Within PBEsol, Ca/Si co-substituted wurtzite GaN with cation-site fractions of 16.7% Ca and 16.7% Si ((0001) film at +2% biaxial strain, one quasi-random Ga32Ca8Si8N48 cell, lowest unconstrained path found for polarization reversal in 48 formula units) (remark: not checked against measurements) is found to have a polarization reversal barrier of 72.7 meV per formula unit.